Calculated properties

## Ir2CuInB in P4/mmm
r2SCAN results
enthalpy of formation: -0.15 eV atom⁻¹

## Ti3Si4 in Cmcm, no. 63
r2SCAN results
enthalpy of formation: -0.58 eV atom⁻¹

## ordered ScGa1.5Al1.5 in Pmmm, no. 47
r2SCAN results
enthalpy of formation: -0.50 eV atom⁻¹

## FeCo5In4 in P4/mmm
r2SCAN results
enthalpy of formation: 0.12 eV atom⁻¹

## ZrIn3Y3Te8 in R-3m, no. 166
r²SCAN+rVV10 results
enthalpy of formation: -1.11 eV atom⁻¹

## CaMgAu in P4/nmm
r2SCAN results
enthalpy of formation: -0.66 eV atom⁻¹

## Ru2NiYC in P4/mmm, no. 123
r2SCAN results
enthalpy of formation: -0.21 eV atom⁻¹

## U2CuBa3S9 in Cm, no. 8
r²SCAN+rVV10 results
enthalpy of formation: -1.77 eV atom⁻¹